TiSi2 (space group Fddd), randomly placed Zr atoms on Ti sites, 6.2 per 100 lattice sites, or 19% of the Ti sites
functional: DFT (PBEsol)
smallest nearest-neighbour separation between zirconium atoms: 3.16 Å
smallest separation between any zirconium atom and its nearest titanium neighbour: 3.16 Å
smallest separation between any zirconium atom and its nearest silicon neighbour: 2.59 Å
smallest nearest-neighbour separation between titanium atoms: 3.15 Å
smallest separation between any titanium atom and its nearest silicon neighbour: 2.51 Å
smallest nearest-neighbour separation between silicon atoms: 2.48 Å